Computed values

Q: What does rev-vdW-DF2 give for CH2CHCCH adsorbed on Mo(111)?
A: The change in zero-point energy upon adsorption is -0.04 eV, the Bader charge on the adsorbate (net) is -1.71 e, the change in work function due to adsorption of one adsorbate per 1.2 nm² is -0.20 eV and the maximum harmonic vibrational wavenumber of the adsorbate is 3004 cm-1.

Q: What does rev-vdW-DF2 give for SiO bound to the silicon-terminated (10-11) face of hexagonal-phase MoSi2?
A: The change in zero-point energy upon adsorption is 0.04 eV, the Bader charge on the adsorbate (net) is -0.89 e, the change in work function due to adsorption of one adsorbate per 1.07 nm² is -0.05 eV and the maximum harmonic vibrational wavenumber of the adsorbate is 615 cm-1.

Q: What does rev-vdW-DF2 give for CH2NH adsorbed on Ni/Si-terminated NiSi(111)?
A: The change in zero-point energy upon adsorption is 0.1 eV, the Bader charge on the adsorbate (net) is -1.39 e, the change in work function due to adsorption of one adsorbate per 1.16 nm² is -0.60 eV and the maximum harmonic vibrational wavenumber of the adsorbate is 3304 cm-1.

Task: estimate the rev-vdW-DF2 result for W(110) with adsorbed WO3.
Answer: change in zero-point energy upon adsorption 0.02 eV, Bader charge on the adsorbate (net) -1.21 e, change in work function due to adsorption of one adsorbate per 1.14 nm² 0.47 eV and maximum harmonic vibrational wavenumber of the adsorbate 949 cm-1

Task: estimate the rev-vdW-DF2 result for TaF5 on N-terminated ε-TaN(10-11) (remark: some starts fell apart, so it may be short-lived).
Answer: change in zero-point energy upon adsorption 0.03 eV, Bader charge on the adsorbate (net) -0.95 e, change in work function due to adsorption of one adsorbate per 1.12 nm² 1.13 eV and maximum harmonic vibrational wavenumber of the adsorbate 626 cm-1

Task: estimate the rev-vdW-DF2 result for Al(Me-amd)Cl2 adsorbed on Al-terminated RuAl(100) (Me-amd: N,N'-dimethylacetamidinate).
Answer: change in zero-point energy upon adsorption 0.03 eV, Bader charge on the adsorbate (net) -0.54 e, change in work function due to adsorption of one adsorbate per 1.07 nm² -0.47 eV and maximum harmonic vibrational wavenumber of the adsorbate 3066 cm-1

Task: estimate the rev-vdW-DF2 result for cyclo[C(CH3)(SiCl3)CHCHCHCH] adsorbed on Si-terminated PtSi(011) (axes b < a < c).
Answer: change in zero-point energy upon adsorption 0.02 eV, Bader charge on the adsorbate (net) -1.05 e, change in work function due to adsorption of one adsorbate per 1.58 nm² -0.18 eV and maximum harmonic vibrational wavenumber of the adsorbate 3110 cm-1

Q: What does rev-vdW-DF2 give for HBr on the Si-terminated (111) surface of C54-phase TiSi2?
A: The change in zero-point energy upon adsorption is 0.02 eV, the Bader charge on the adsorbate (net) is -0.09 e, the change in work function due to adsorption of one adsorbate per 1.36 nm² is 0.23 eV and the maximum harmonic vibrational wavenumber of the adsorbate is 2121 cm-1.

Q: What does rev-vdW-DF2 give for Ru(dmpd)2 adsorbed on Ru(10-11) (dmpd: 2,4-dimethylpentadienyl)?
A: The change in zero-point energy upon adsorption is -0.16 eV, the Bader charge on the adsorbate (net) is -0.16 e, the change in work function due to adsorption of one adsorbate per 1.59 nm² is -1.34 eV and the maximum harmonic vibrational wavenumber of the adsorbate is 3082 cm-1.

Task: estimate the rev-vdW-DF2 result for Ir(211) with adsorbed IrO2.
Answer: change in zero-point energy upon adsorption 0.05 eV, Bader charge on the adsorbate (net) -0.88 e, change in work function due to adsorption of one adsorbate per 1.09 nm² 0.07 eV and maximum harmonic vibrational wavenumber of the adsorbate 660 cm-1

Task: estimate the rev-vdW-DF2 result for AlCl2I adsorbed on the Al/Rh-terminated RhAl(110) surface (remark: a pose with a barely broken bond is lower; some starts fell apart, so it may be short-lived).
Answer: change in zero-point energy upon adsorption 0 eV, Bader charge on the adsorbate (net) 0.02 e, change in work function due to adsorption of one adsorbate per 1.01 nm² 0.38 eV and maximum harmonic vibrational wavenumber of the adsorbate 522 cm-1

Q: What does rev-vdW-DF2 give for SiH3N(CH3)2 on the Si-terminated (110) surface of Mo3Si?
A: The change in zero-point energy upon adsorption is 0.04 eV, the Bader charge on the adsorbate (net) is -0.57 e, the change in work function due to adsorption of one adsorbate per 1.35 nm² is -0.69 eV and the maximum harmonic vibrational wavenumber of the adsorbate is 3030 cm-1.